Computed values

- Pt2SSe2Te (P3m1), neutral Pt vacancy (next to 6 Se), 24-atom cell: optB88-vdW electronic density of states near the Fermi level (within about 0.4 eV) 0.366 states/eV per atom
- zeta′-GaAg2: DFT (LDA) electronic density of states near the Fermi level (within about 0.4 eV) 0.285 states/eV per atom